- W-site Mg at the symmetric tilt grain boundary with (112) boundary plane and [1-10] tilt axis in C11b WSi2, segregation site: most compressed W, boundary area per solute atom = 0.82 nm²: DFT-r2SCAN (remark: not checked against measurements) E_seg vs. substitutional solute in bulk WSi2 (E_seg < 0: segregation favored) -0.25 eV